First-principles data

We ran vdW-DF2 on the V_Pd× defect (site 2 of 2) in Pd3AuTe8 [C2/m, no. 12] (36-atom cell) and found that its mean density of states in a window of roughly ±0.4 eV centred on E_F is 0.520 states/eV per atom.
When the V_Cl× defect in AmOCl [P4/nmm, no. 129] (24-atom cell) is calculated with PBEsol (remark: doubtful), the mean density of states in a window of roughly ±0.4 eV centred on E_F is 1.397 states/eV per atom and the spin polarization near the Fermi level is 100 %.